DFT results

## Si2H6(a) → SiH3SiH2(a) + H(a) on Si-terminated t-WSi2(112) predosed to a coverage of 16.9 F atoms/nm², in-plane cell area 1.24 nm²
harmonic transition-state theory on optB88-vdW//rev-vdW-DF2 results
remark: the same calculation in rev-vdW-DF2 missed its lab check on clean surfaces' barriers; the layer has a lower arrangement that the search missed; the surface itself rearranges; counts from the reactant's rearranged layer; the top may be too high, as its layer is in a higher form than the reactant's; may include a further rebuilding of the surface
log10 of the reaction probability per collision from the gas (300 °C, if the layer doesn't block it): -13.8

## reaction HCl* → Cl* + H* on Si-terminated PtSi(011) (axes b < a < c) precovered with 7.6 Pt per nm², in-plane cell area 1.58 nm²
harmonic transition-state theory on optB88-vdW//rev-vdW-DF2 results
remark: the same calculation in rev-vdW-DF2 missed its lab check on clean surfaces' barriers; the layer has a lower arrangement that the search missed; the saddle has no imaginary mode on a rigid slab
log10 of the reaction probability per collision from the gas (300 °C): 0.0

## conversion of adsorbed CH3CH(CH3)OH to adsorbed CH3CH(CH2)OH plus adsorbed hydrogen on Rh(111) covered beforehand by 1.3 hfac per nm², 1.57 nm² cell, hfac: hexafluoroacetylacetonate
harmonic transition-state theory on r2SCAN+rVV10//rev-vdW-DF2 results
remark: the same calculation in rev-vdW-DF2 missed its lab check on clean surfaces' barriers; any barrier to entering the layer is left out; the slab's lower magnetic state isn't used; may be too fast, as any rise to the separated fragments isn't counted
log10 of the reaction probability per collision from the gas (300 °C, if the layer doesn't block it): 0.0

## the reaction HCOOH* → HCO* + OH* on Ru(0001) precovered with 1.3 hfac per nm², 1.59 nm² cell, hfac: hexafluoroacetylacetonate
harmonic transition-state theory on rev-vdW-DF2 results
remark: this method missed its lab check on clean surfaces' barriers; any barrier to entering the layer is left out
log10 of the reaction probability per collision from the gas (300 °C, if the layer doesn't block it): 0.0